Calculated properties

defect chalcopyrite ZnGa2Se4, 300 K by r²SCAN -> κL,a 7.8 W/(m·K), κL along b 7.8 W/(m·K), lattice thermal conductivity along the c axis 11 W/(m·K)